trigonal FeCoSi (P-3m1, No. 164); r²SCAN; magnetic moment per atom 1.0 μB/atom